Simulation summary

At the HSE06 ΔSCF on r2SCAN geometries level, a carbon–platinum defect pair (C(Si)–Pt(Si)) in c-Si (charge 0, atom: Si with 3 Si at 2.36 to 2.39 Å and 1 Pt at 2.38 Å, 2.4 Å from the defect) (remark: such values missed their lab check; one k-point can split like atoms by about 0.3 eV; the frozen core may make Si's shifts 10 to 20% too large) shows a Si 2p BE shift vs. pristine crystal of 0.42 eV.

At the ωB97M-V/SMD//B3LYP-D4 level, the third transition state in the aqueous cleavage of the Si-N bond of Si(NH2)2F-NHSiH3 (a cluster model of silicon nitride) by NH2OH (by its O) (3 further explicit waters, etchant at 1 mol/L, associative path; at this point: H transfer) shows a Wiberg bond order between the central Si and the leaving N of 0.71, an IAO charge on the central Si atom of 1.80 e and an IAO atomic charge on the departing N atom of -1.17 e.

According to hybrid DFT (HSE06), iron substituting for hafnium in baddeleyite-type HfO2 (net spin 6 μB at charge +2 and 5 μB at charge +1) (remark: the same atoms are lower as another defect; the spin is unsure; from an extrapolated curve; such values missed their lab check) has a reorganisation energy λ for q = +2, starting at the q = +1 equilibrium geometry of 0.99 eV and a Huang–Rhys factor in charge state +2, starting from the geometry of charge state +1 of 30.

At the ωB97M-V//ωB97X-D3(BJ) level, the gas-phase dissociation TaOF3⁻ → TaOF2 + F⁻ (remark: not checked against measurements) shows an E_diss at 0 K of 4.16 eV.

At the LAK on r2SCAN geometries level, an O atom (bonded to 4 Zn at 1.94 to 2.28 Å) in amorphous In-Zn oxide (In:Zn = 1:3) (defect-free, quenched sample 4) (remark: such values missed their lab check; a learned potential made the glass) shows an oxygen-17 quadrupolar coupling C_Q of 3.26 MHz.

At the optB88-vdW//rev-vdW-DF2 level, the dissociation step *CHCCHCC → *CCHCC + *CH on the (0001) facet of Ru (remark: the same calculation in rev-vdW-DF2 missed its lab check) shows a barrier height from the adsorbed reactant to the transition state of 1.25 eV.

At the rev-vdW-DF2 level, the band of the antisymmetric Ge-H stretch of GeH2 bonded to two Ge (2 modes per cell) at the reacting site before the step H* + H* → H2(g) (with both atoms from the first of two neighbouring top atoms that aren't dimerised (GeH-H and GeH-H); each site atom also has an outer H) on H-terminated Ge(001)-(2×1) (2.6 nm² cell) shows a mean harmonic wavenumber weighted by IR intensity of 2012 1/cm.

According to rev-vdW-DF2, the band of the Si-H stretch of SiH2 bonded to two O (2 modes per cell) at the reacting site after the step O-SiH2I* + H2O → O-SiH2(OH)* + HI (earlier: SiH2I2 binds at O-H and loses I as HI) on low-cristobalite SiO2(101) (single-silanol coverage: 4.9 nm⁻²) (1.6 nm² cell) (remark: such values missed their lab check in r2SCAN+rVV10; the product may have lower forms) has a mean harmonic wavenumber weighted by IR intensity of 2192 1/cm.